DFT results

crystal, symmetry, system, functional, calculated E_gap [eV]
Y4InGa3Al8, I4/mmm, -, HSEsol, 0.00
orthorhombic BaSr3Zr2S4Te4, #38, -, SCAN0, 1.47
hexagonal Mg3Y3AuCu2, #189, "(10-10) surface plane, slab thickness = 19.2 Å", r²SCAN, 0.00
monoclinic Y2ZnSn, #11, -, HSE06, 0.00
PtCoGe, -, "(010) film, about 9 Å thick (on the ordered crystal's own axes), with Ir for the outermost Co", HISS, 0.00
ZrAg4, -, "(110)-oriented film, ≈14-Å-thick layer, film plane {210} in the underlying cubic frame, outermost Ag exchanged for Au", HSE06, 0.00
Rb5CuBi2, R-3m, -, r2SCAN0, 1.57
hexagonal Co2AsTe2, #194, "ultrathin sheet, thickness of 4 layers", HSE06+D3(BJ), 0.00